Simulation summary

| Formula | Case | Functional | Remark | Result |
|---|---|---|---|---|
| bare Mo(110) surface | reaction Ru(cymene)(chd) → Ru(chd)* + cymene* (Ru(cymene)(chd) = (1,3-cyclohexadiene)(p-cymene)ruthenium), cell footprint 1.12 nm² | r2SCAN+rVV10 | not checked against measurements | adsorbed-product state energy with respect to the isolated reactants (with annealing of the surface) -3.39 eV |
| bare W(110) surface | reaction HfCp2Me2 → Hf(C5H5)2Me* + Me* (HfCp2Me2 = bis(cyclopentadienyl)dimethylhafnium) at a full inhibitor layer of butanethiol (bound by BuSH → C4H9S* + ½ H2; 6.1 per nm²), at a gas pressure of 10 Pa, in a 1.48 nm² simulation cell | transition-state theory on optB88-vdW//r2SCAN+rVV10 | not checked against measurements; a surface atom is drawn up, over an unknown barrier; from a constrained structure, not a true saddle; the final products' energy is unknown; with estimated vibrations | log10(r_net / s⁻¹) per site at 150 °C, competing reactions neglected -95.2; log10(r_net / s⁻¹) per site at 250 °C, competing reactions neglected -77.7; log10(r_net / s⁻¹) per site at 350 °C, competing reactions neglected -65.9 |
| bare Cu(111) surface | reaction HfCp2Me2 → Hf(C5H5)2Me* + Me* (HfCp2Me2 = bis(cyclopentadienyl)dimethylhafnium) at a full inhibitor layer of butanethiol (bound by BuSH → C4H9S* + ½ H2; 6.1 per nm²), less one molecule per cell,, at a gas pressure of 10 Pa, in a 1.48 nm² simulation cell | transition-state theory on rev-vdW-DF2//r2SCAN+rVV10 | not checked against measurements; from a constrained structure, not a true saddle; the final products' energy is unknown; with estimated vibrations | log10(r_net / s⁻¹) per site at 150 °C, competing reactions neglected -44.8; log10(r_net / s⁻¹) per site at 250 °C, competing reactions neglected -36.6; log10(r_net / s⁻¹) per site at 350 °C, competing reactions neglected -31.0 |
| amorphous Si3N4 film surface with NH2 and NH site densities of 4.3 and 4.3 nm⁻², respectively | reaction [C7H5O2]* + MoO2Cl2 → Cl* + [C7H5O2]MoO2Cl at a full inhibitor layer of benzoic acid (bound by PhCOOH + NH2* → C7H5O2* + NH3; 4.3 per nm²), less one molecule per cell,, at a gas pressure of 10 Pa, in a 1.16 nm² simulation cell | transition-state theory on optB88-vdW//r2SCAN+rVV10 | not checked against measurements; an unconfirmed saddle; its edge-sharing tetrahedra may be unusually reactive; one patch of a glass that a learned potential made; the slab has a lower form; with estimated vibrations | log10(r_net / s⁻¹) per site at 250 °C, competing reactions neglected -12.7; log10(r_net / s⁻¹) per site at 400 °C, competing reactions neglected -10.0; log10(r_net / s⁻¹) per site at 550 °C, competing reactions neglected -8.3 |
| amorphous HfO2 with 6.7 OH per nm² | reaction HfCl4 → HfCl3* + Cl* at a full inhibitor layer of HCOOH (bound by HCOOH + OH* → CHO2* + H2O; 6.7 per nm²), 1.19 nm² cell | optB88-vdW//r2SCAN+rVV10 | not checked against measurements; from a constrained structure, not a true saddle; one patch of a glass that a learned potential made; other bonds change too | ETS relative to the separated reactants 0.71 eV; activation energy from the adsorbed state 1.93 eV; change in transition-state energy on inhibition, inhibited minus uninhibited, most favourable site on each surface 2.71 eV |
| bare NiAl(110) | reaction Ru(EtCp)2 → Ru(EtCp)* + EtCp* (Ru(EtCp)2 = bis(ethylcyclopentadienyl)ruthenium), 0.92 nm² cell, gas at 10 Pa | transition-state theory on rev-vdW-DF2//r2SCAN+rVV10 | this method missed its lab check on sticking probabilities; a lower path may exist; crowded by its periodic images; the product can fall back, so it assumes a further step that takes 1 s; with estimated vibrations | log10(r_net / s⁻¹) per site at 150 °C, competing reactions neglected -12.4; log10(r_net / s⁻¹) per site at 250 °C, competing reactions neglected -11.0; log10(r_net / s⁻¹) per site at 350 °C, competing reactions neglected -11.3; log10(r_net / s⁻¹) per site at 450 °C, competing reactions neglected -11.6 |
| clean (100)-oriented TiN surface | tris(cyclopentadienyl)lanthanum adsorbed on a full inhibitor layer of butanethiol (bound by BuSH → C4H9S* + ½ H2; 5.6 per nm²), at a gas pressure of 10 Pa, in a 1.78 nm² simulation cell | transition-state theory on optB88-vdW//r2SCAN+rVV10 | not checked against measurements; the reference layer relaxed to a lower form; with estimated vibrations | log10(θ) at adsorption-desorption equilibrium for the intact molecule, 250 °C, reactions ignored -5.9 |
| amorphous Al2O3 with 7.2 OH per nm² | reaction C6H15OSi* + H2 → C6H16OSi + H* at a full inhibitor layer of butyl(dimethylamino)dimethylsilane (bound by SiMe2(nBu)(NMe2) + H* → SiC6H15* + C2H7N; 2.7 per nm²), 1.11 nm² cell, gas at 10 Pa | transition-state theory on HSE06-D3(BJ)//r2SCAN+rVV10 | r2SCAN+rVV10 missed its lab check on layers' densities and losses; one patch of a glass that a learned potential made; the slab has a lower form | Arrhenius parameter Ea for the rate constant from the adsorbed state at 250 °C 1.81 eV; log k (base 10, k in s⁻¹) for the surface reaction from the adsorbed state at 250 °C -5.9; common logarithm of the rate coefficient for the reverse process (per second) at 250 °C 12.6; lg of the reactive collision probability at the surface at 250 °C -20.3 |
| methylated amorphous SiO2 with 2.8 Si-CH3/nm² and 1.4 OH/nm² (model of SiOCH) | reaction Ru(tmm)(CO)3 → Ru(tmm)(CO)2* + CO (Ru(tmm)(CO)3 = tricarbonyl(trimethylenemethane)ruthenium) at a full inhibitor layer of (3-aminopropyl)triethoxysilane (bound by APTES + H* → SiC7H18NO2* + C2H6O; 0.7 per nm²), cell footprint 1.45 nm² | ωB97M-V//r2SCAN+rVV10 | not checked against measurements; one patch of a glass that a learned potential made; the slab may have a lower form | ETS relative to the separated reactants 1.02 eV; activation energy from the adsorbed state 1.74 eV; change in transition-state energy on inhibition, inhibited minus uninhibited, most favourable site on each surface -0.09 eV; reaction energy to the adsorbed products, relative to the separated reactants 0.88 eV; overall energy change of reaction from isolated reactants to isolated products 1.10 eV |
| amorphous MoO3 with 4.1 OH per nm² (a model of molybdenum's native oxide) | tricarbonyl(trimethylenemethane)ruthenium adsorbed on a full inhibitor layer of ethanol (bound by EtOH + OH* → C2H5O* + H2O; 3.4 per nm²), 1.46 nm² cell, gas at 10 Pa | transition-state theory on optB88-vdW//r2SCAN+rVV10 | not checked against measurements; one patch of a glass that a learned potential made; with estimated vibrations | log10(θ) at adsorption-desorption equilibrium for the intact molecule, 250 °C, reactions ignored -5.3 |
| OH-terminated wz-CoO(0001), 5.7 bridge-bonded OH per nm², a model for cobalt's native oxide | reaction Ru(cymene)(chd) → C16H21Ru* + H* (by C-H scission, and then H2O leaves to the gas, taking the surface's OH with it; Ru(cymene)(chd) = (1,3-cyclohexadiene)(p-cymene)ruthenium), at a gas pressure of 10 Pa, in a 1.40 nm² simulation cell | transition-state theory on HSE06-D3(BJ)//r2SCAN+rVV10 | not checked against measurements; with estimated vibrations | Arrhenius activation energy for product desorption into the gas phase at 250 °C 1.10 eV; log10(k_des/s⁻¹) of the gaseous product at 250 °C 7.0 |
| bare Ru(0001) surface | (tert-butylimido)tris(dimethylamido)tantalum adsorbed on a full inhibitor layer of (dimethylamino)trimethylsilane (bound by SiMe3(NMe2) → SiC5H14N* + ½ H2; 1.9 per nm²), cell footprint 1.57 nm² | r2SCAN+rVV10 | not checked against measurements | molecular adsorption energy (negative if bound) -0.77 eV |
| OH-terminated disordered RuO2 layer on Ru(0001) at 3.8 OH/nm², modelling native ruthenium oxide | bis(ethylcyclopentadienyl)ruthenium adsorbed on a full inhibitor layer of aniline (bound by aniline + OH* → C6H6N* + H2O; 3.8 per nm²), less one molecule per cell,, cell footprint 1.57 nm² | transition-state theory on optB88-vdW//r2SCAN+rVV10 | not checked against measurements; its electronic state is in doubt; one patch of a glass that a learned potential made; with estimated vibrations | Arrhenius desorption activation energy of the intact molecule at 250 °C 1.44 eV; log10 of the rate coefficient for molecular desorption in s⁻¹ at 150 °C 1.1; log10 of the rate coefficient for molecular desorption in s⁻¹ at 250 °C 4.4; log10 of the rate coefficient for molecular desorption in s⁻¹ at 350 °C 6.6 |
| amorphous TiO2 with 4.1 OH·nm⁻² following the surface reaction O-H* + Mo(cht)(CO)3 → O-Mo(CO)3(cht·H)* | reaction Mo(CO)3(cht·H)* + H2 → Mo(CO)2(cht·H)(H2)* + CO, at a gas pressure of 10 Pa, in a 1.46 nm² simulation cell | transition-state theory on optB88-vdW//r2SCAN+rVV10 | not checked against measurements; one patch of a glass that a learned potential made | Arrhenius activation energy for product desorption into the gas phase at 250 °C 0.28 eV; log10(k_des/s⁻¹) of the gaseous product at 250 °C 12.7 |
| bare Ge(100), with buckled dimers (p(2×2)) | reaction PH2(tBu) → PH2* + tBu* (PH2(tBu) = (tert-butyl)phosphine), 1.28 nm² cell, gas at 10 Pa | transition-state theory on optB88-vdW//r2SCAN+rVV10 | r2SCAN+rVV10 missed its lab check on sticking probabilities; a higher saddle may lie on the way; a lower path may exist; a structure isn't fully relaxed; an approximate top, which may be no true saddle; with estimated vibrations | log k (base 10, k in s⁻¹) for the surface reaction from the adsorbed state at 250 °C -4.9 |